Computed values

Compound  Case  Method  Remark  Electrostatic potential step Δφ across the slab (vacuum above minus below) [mV]
parallel GaSe-type AlSe/SnS$_2$ heterobilayer (AlSe on top) in AbC/AbbA stacking  bottom-up stacking notation, uppercase anions, strained into a commensurate 1×1 cell  HSE06-D3(BJ) on r²SCAN+rVV10 geometries  not checked against measurements  58.3